| Formula | System | Theory | Remark | Result |
|---|---|---|---|---|
| amorphous In-Ga-Zn-O (In:Ga:Zn = 1:4:1) | Ga atom (with a share of the trapped electrons; neighbours O at 1.86, 1.91 and 1.97 Å; nearest metal Ga at 2.44 Å; 1.61 Å from the defect) at an O vacancy holding one H (charge -1; as H on metal; the missing O was bonded to 3 Ga; nearest metals Ga at 1.5 Å, Ga at 1.6 Å, Ga at 2.1 Å, Ga at 2.7 Å and Ga at 3.4 Å) | r²SCAN | not checked against measurements; a learned potential made the glass; metals trap two of the electrons, and in HSE06 such forms are almost never as stable as charge +1; without the cell's charged background, about 0.2 eV higher per unit of positive charge; with the core hole its sign may differ | initial-state ΔBE(Ga 1s) vs. the Ga mean in the defect-free film -0.57 eV; initial-state Ga 1s core-level shift (CLS) from the same atom's binding energy in the pristine structure -0.29 eV |
| free pair of neutral silicon and manganese atoms | lowest electronic state found, relative to the separate atoms | scalar-relativistic Hartree-Fock | not checked against measurements | interaction energy at a separation of 1.6 Å 7.517 eV; interaction energy at a separation of 1.8 Å 3.141 eV; interaction energy at a separation of 2 Å 0.779 eV |